First-principles data

When the (1 0 0) surface plane of Ga5P2As3 (space group Imm2) (5.9-Å-thick slab) is calculated with MACE-MPA-0 (machine-learned potential), the γ_surf is 0.64 J m⁻².

We ran LDA on the (11-20) surface plane of SnGe2SeTe2 (space group P3m1) (6.3-Å-thick slab) and found that its ionisation energy is 4.87 eV.

When a (11-20) surface slab of Hf (thickness ~10 Å, Nb replacing the outermost Hf atoms) is calculated with PBEsol, the computed band-gap energy is 0.00 eV.

We ran PW91 on the (10-10) surface plane of WN (space group P63mc) (10.0-Å-thick slab) and found that its electron work function is 4.83 eV. When WN (phase not stated) is measured, the work function is 5 eV.